First-principles data

r2SCAN+rVV10 gives Cl substituting for O (next to 2 Ca and 3 Ti) in CaTi2O4 in Cmcm (1 in 24) an electronic DOS in a window of about ±0.4 eV centered on the Fermi energy of 0.421 states/eV per atom.
MACE-MPA-0 (machine-learned potential) predicts that Ni₄Sr₄SbAs₃N₂ in P1 has a volume of 20 Å³ per atom.
DFT (PBEsol) predicts that a neutral C vacancy in Ta4C2SiGe in P-6m2 (32-atom cell) has an electronic DOS in a window of about ±0.4 eV centered on the Fermi energy of 0.402 states/eV per atom.
optB86b-vdW gives a Sn₄Ni₃(101̄1) slab in R3̄m (thickness t = 10.5 Å) an electron work function of 4.5 eV.